First-principles data

r2SCAN gives CoMoRu4 (space group R3, No. 146) (+1.6% (0001) biaxial strain) (remark: without LO-TO splitting) a maximum zone-center phonon frequency (no LO-TO splitting) of 246 cm^-1.

PBEsol predicts that B3Ba4N6Na (space group Im-3m, No. 229) (remark: without LO-TO splitting) has a maximum zone-center phonon frequency (no LO-TO splitting) of 1636 cm^-1.